Simulation summary

When spinel trizirconium tetranitride is calculated with DFT-PBEsol, the highest Γ-point phonon frequency of the simulation cell is 775.7 cm^-1.
When 4H-carborundum (P63mc, hexagonal) (+0.8% uniaxial strain along [11-20]) is calculated with GFN1-xTB (tight binding), the E_strain is 0.786 meV atom⁻¹ and the applied uniaxial stress (σ > 0 for tension) is 2.787 GPa.
We ran DFT-r2SCAN on CsBrF2 (Pnnm, orthorhombic) (at 6 GPa) and found that its a is 4.445 Å, its unit-cell parameter b is 7.051 Å, its lattice parameter c is 5.268 Å, its volumetric mass density is 5.045 g/cm³, its mean nearest-neighbor separation is 2.175 Å and its shortest F–neighbor distance in the first coordination shell is 1.962 Å.
When Ba2BeN2 (barium beryllium nitride) (I4/mmm, tetragonal) is calculated with PET-MAD-S 1.6 (machine-learned potential), the average lattice thermal conductivity at 300 K is 3.361 W/(m·K), the lattice thermal conductivity perpendicular to the c axis at 300 K is 3.150 W/(m·K), the lattice thermal conductivity parallel to c (300 K) is 3.784 W/(m·K) and the directionally averaged lattice thermal conductivity at 300 K without isotope scattering is 3.368 W/(m·K).
When Ag2HgSiS2Te2 (Fmm2) is calculated with HSE12+SOC, the computed direct gap Eg,dir is 1.131 eV.
We ran DFT-HSE06 on the Mo-Co-Rh-Ga compound MoCo4Rh2Ga (P4/mmm, tetragonal) and found that its electronic density of states near the Fermi level (within about 0.4 eV) is 0.417 states/eV per atom, its highest Γ-point phonon frequency of the simulation cell is 286.8 cm^-1 and its mixing energy relative to MoRh6Ga and MoCo6Ga in the P4/mmm structure is 41.21 meV atom⁻¹.
When PdIn2SnBi (P3m1) (on the lattice of CuIn2SnBi) is calculated with DFT-r2SCAN, the lowest Γ-point phonon frequency excluding acoustic modes (imaginary reported as negative) is 55.76 cm^-1.
We ran DFT (LDA) on Ba2SnS3 (P-3m1) and found that its average volume per atom is 29 Å^3/atom.